crystal  symmetry  system  method  remark  result
InGaN2  R-3m  (11-20) surface, 9.4 Å film  WC  doubtful: it includes the strain energy of another functional's geometry  surface formation energy 1.7 J/m2
Nb1 O4 V1  P21/c  (010) surface plane, 4.7 Å thick  r2SCAN+D3(BJ)  doubtful: it includes the strain energy of another functional's geometry  surface formation energy 1.3 J/m2
Li2ZnVO4  P-6m2  neutral V vacancy, 32-atom cell  LDA+U  doubtful  density of electronic states g(E) within roughly 0.4 eV on either side of the Fermi level 0.325 states/eV per atom
Hf1 Se6 Ti1 Zr1  -  two-dimensional crystal  GGA-PBE  -  VBM depth below vacuum 5.4 eV
Al1 In1 N4 Sc2  P2/m  Mn replacing Sc (Mn_{Sc}) (site 1 of 2), (001) biaxial strain ε∥ = -0.5% (ordered-cell indexing), 1 of 8 sublattice sites  r²SCAN  -  total magnetic moment per cell 2 Bohr magnetons; largest on-site spin moment 2.039 Bohr magnetons
Co1 Ge1 Pt1 Si1  Pm  Ga replacing Si (Ga_{Si}) (site 1 of 2), 25% Ga-doped  GGA-PBE  -  density of electronic states g(E) within roughly 0.4 eV on either side of the Fermi level 0.374 states/eV per atom
Rb2ZnNiCl6  P-3m1  -  optB88-vdW  -  Hill shear modulus 7.76 GPa; modulus of elasticity (Hill average) 20.97 GPa; largest on-site spin moment 1.432 Bohr magnetons; mixing energy relative to RbNiCl3 and RbZnCl3 in the P63/mmc structure 1.135 meV/atom; Poisson's ratio νH in the Hill approximation 0.351
Ag1 Cl2 Li1  R-3m  (11-20) surface plane, 3.7 Å thick  PBE0@PBE  -  theoretical energy gap 6.1 eV
Hf2 O8 Sn1 Zr1  Pmmm  -  GGA-PBEsol  -  mean atomic volume 12 Å3/atom
Ge1 Na4 O1 S5 Si1  Cm  -  PBEsol+D3(BJ)  doubtful: it includes the strain energy of another functional's geometry  formation energy from the elements -1.2 eV atom⁻¹
C2 Hf1 Zr1  P4/mmm  P replacing C (P_{C}) (next to 2 Hf and 4 Zr), 1/16 substitution  r²SCAN  -  density of electronic states g(E) within roughly 0.4 eV on either side of the Fermi level 0.140 states/eV per atom
wurtzite MgO  P63mc  (10-10) surface, 17.2 Å film  GGA-PBEsol  -  mean nearest-neighbor separation 1.948 Å; film thickness (nucleus to nucleus) 15.12 Å; shortest interatomic distance 1.887 Å